TiZr2 (#194); PBE; cell volume per atom: 22 Å^3/atom
Ti3WSi4 (Pm); PET-OMAD-S (machine-learned potential); lowest Γ-point phonon frequency excluding acoustic modes (imaginary reported as negative): 139.8 cm-1
BN2Sc (#156); PBEsol; lowest Γ-point phonon frequency excluding acoustic modes (imaginary reported as negative): 162.6 cm-1; average high-frequency dielectric constant: 7.803
CuF3Ni (#167); PBE+U; largest on-site spin moment: 1.830 μ_B
WMoS4, sheet; PBEsol; electron band mass: 0.42 m0
HgTe2Zn (#156); Stillinger-Weber (force field); lowest Γ-point phonon frequency excluding acoustic modes (imaginary reported as negative): 45.26 cm-1
Li2NbS6Ta (#26); HSE06; computed E_gap: 1.4 eV
γ-Ge3N4 (Fd-3m); revPBE; cell volume per atom: 10 Å^3/atom
Ge2S3Sn (#139); PBE (remark: without LO-TO splitting); highest phonon wavenumber at q = 0 (without LO–TO splitting): 216 cm-1
INW, freestanding sheet, in the WNBr lattice; PBE; density of states within about 0.2 eV of the Fermi energy: 0.436 states/eV per atom
GaLu2ScSe6 (#187); MACE-MPA-0 (machine-learned potential); cell volume per atom: 27 Å^3/atom
Pb3SnTi2O9 (Cm), +0.5% uniaxial strain along [010]; r²SCAN+SOC; cell volume per atom: 13 Å^3/atom
FeSb2Sc3Y3 (#38), uniaxial ε_[010] = +2%, ε⊥ = 0; r2SCAN; density of states within about 0.2 eV of the Fermi energy: 0.965 states/eV per atom; total energy per atom referenced to zero strain: 3.009 meV/atom; uniaxial stress (tension positive): 1.957 GPa
SSeZn2 (#156), -3.6% biaxial strain in (0001), no Poisson relaxation; PBEsol; directionally averaged hole effective mass (harmonic mean): 0.370 m0; total energy per atom referenced to zero strain: 33.03 meV/atom; mean in-plane stress (negative in compression): -7.229 GPa
L12 trinickel silicide; revPBE; average Fermi velocity: 1.619 10⁵ m/s
LaO2TeTi (#123); r2SCAN; density of states within about 0.2 eV of the Fermi energy: 0.355 states/eV per atom; spin polarisation near the Fermi level: 60.63 %